{"compound": "LaCuS2", "space_group": "Pnma, #62", "system": "(100)-oriented surface, 14.3 Å thick film", "method": "hybrid DFT (HSE06)", "ionization energy [eV]": 5.82}
{"compound": "Sc3CoAl5", "space_group": "Amm2, #38", "system": "nickel incorporated on the cobalt sublattice (NiCo), on 1 of 4 sublattice sites", "method": "PET-OMat-S (machine-learned potential)", "substitution energy [eV]": -0.30}
{"compound": "TaSn2Se6", "system": "neutral selenium vacancy (VSe) (next to 3 Sn) in a sheet, 27-atom simulation cell", "method": "DFT (r2SCAN)", "height between the outermost atoms [Å]": 3.498, "mean outward shift of the defect site's first shell of neighbours [Å]": 0.050, "largest shift of a host atom [Å]": 0.541}
{"compound": "SrPdP", "space_group": "P-6m2", "system": "(11-20) surface, 8.2 Å film", "method": "MS-PBEl", "remark": "doubtful: it includes the strain energy of another functional's geometry", "surface energy [J/m2]": 0.99}
{"compound": "TiNiGeSi", "space_group": "Pmn2_1, #31", "method": "DFT-PBEsol", "volume [Å³/atom]": 13.5}
{"compound": "Y3NiZn2", "space_group": "P2/m, #10", "method": "hybrid DFT (HSE06)", "volume [Å³/atom]": 21.6}
{"compound": "Sr3GaSb3", "space_group": "P2_1/c, #14", "system": "cadmium incorporated on the gallium sublattice (CdGa) (site 1 of 2), on 1 of 8 sublattice sites", "method": "DFT (r2SCAN)", "remark": "doubtful", "substitution energy [eV]": 0.33}
{"compound": "FeMnPtPd2Ni3", "space_group": "Pm, #6", "method": "MACE-MPA-0 (machine-learned potential)", "shear modulus (Hill average) [GPa]": 73.67, "Young's modulus (Hill average) [GPa]": 193.0, "highest zone-centre vibration of the computed cell [cm⁻¹]": 248.6, "energy of mixing from FePt2Pd2Ni3 and FeMn2Pd2Ni3 in the P2/m structure [meV/atom]": 9.543, "Poisson's ratio (Hill average)": 0.310, "longitudinal speed of sound in a polycrystal [km/s]": 4.982}
{"compound": "CaMn4Ge6", "space_group": "I-42m, #121", "system": "(001)-oriented surface, 8.7 Å thick film", "method": "hybrid DFT (HSE06)", "remark": "doubtful: it includes the strain energy of another functional's geometry", "surface energy [J/m2]": 0.73}
{"compound": "Fe7InCN", "space_group": "F-43m, #216", "method": "DFT-PBEsol", "energy of mixing from Fe7InN2 and Fe7InC2 in the Fm-3m structure [meV/atom]": -2.856, "Poisson's ratio (Hill average)": 0.322, "longitudinal speed of sound in a polycrystal [km/s]": 6.669, "transverse speed of sound in a polycrystal [km/s]": 3.419, "elastic Debye temperature [K]": 520.3}
{"compound": "KV2Cl6", "space_group": "P-31m", "method": "DFT (r2SCAN)", "energy of formation [eV/atom]": -1.81}
{"compound": "AuSnSb", "space_group": "P2_13, #198", "system": "(001)-oriented surface, 13.3 Å thick film", "method": "hybrid DFT (HSE06)", "remark": "doubtful", "density of states within about 0.2 eV of the Fermi level [states/eV per atom]": 0.257}
{"compound": "Pt5Ni3", "space_group": "P4/mmm", "method": "DFT (LDA)", "density of states within about 0.4 eV of the Fermi level [states/eV per atom]": 1.628, "spin polarisation near the Fermi level [%]": -19.85, "largest spin moment on one atom [μB]": 0.543}
{"compound": "Sc3NiGa3Ge2", "space_group": "P31m", "system": "Si substituting for Ge, 1 in 6", "method": "r2SCAN+rVV10", "substitution energy [eV]": 0.07}
{"compound": "TiMoC", "space_group": "R3m", "system": "(11-20) surface, 9.1 Å film", "method": "DFT-PBEsol", "surface energy [J/m2]": 3.36}
{"compound": "MgGa2GeO6", "space_group": "C2/c, #15", "method": "r2SCAN+D3(BJ)", "energy of formation [eV/atom]": -2.13}
{"compound": "WCo2Al", "space_group": "P4/mmm", "system": "(110) surface, 9.6 Å film", "method": "DFT (LDA)", "work function [eV]": 4.92}
{"compound": "chalcopyrite AIS", "system": "rhodium incorporated on the indium sublattice (RhIn), on 1 of 8 sublattice sites", "method": "DFT (r2SCAN)", "lattice constant a [Å]": 5.902, "lattice constant c [Å]": 11.05, "mean distance from the doped site to its 4 nearest neighbours [Å]": 2.291, "change in volume per atom [%]": -2.299}
{"compound": "CsCaBr3", "space_group": "Cmcm", "system": "(100) surface, 6.4 Å film", "method": "DFT (r2SCAN)", "calculated smallest direct gap [eV]": 3.860}
{"compound": "Ba2GaAl4Si3", "space_group": "P-4m2", "system": "neutral Ga-on-Al antisite (site 2 of 3), 30-atom cell, from the pure elements", "method": "MACE-MPA-0 (machine-learned potential)", "defect formation energy [eV]": -0.08}
{"compound": "BaSrCuSi2O7", "space_group": "P2_1, #4", "method": "r2SCAN+D4", "volume [Å³/atom]": 14.4}
{"compound": "Ti2V8GeSi5", "space_group": "P1, #1", "system": "neutral titanium antisite on the vanadium site (Ti_V) (site 4 of 4), 32-atom simulation cell", "method": "DFT (r2SCAN)", "mean outward shift of the defect site's first shell of neighbours [Å]": 0.021, "largest shift of a host atom [Å]": 0.072}
{"compound": "CdHgZn2S4", "space_group": "P-42m, #111", "system": "aluminum incorporated on the zinc sublattice (AlZn), on 1 of 8 sublattice sites", "method": "DFT-PBEsol", "calculated widest gap near the Fermi level [eV]": 0.887, "calculated gap between filled and empty levels [eV]": 0.000}
{"compound": "Pt8PdAl2", "space_group": "C2/m, #12", "system": "(001)-oriented surface, 5.9 Å thick film", "method": "hybrid DFT (HSE06)", "work function [eV]": 4.95}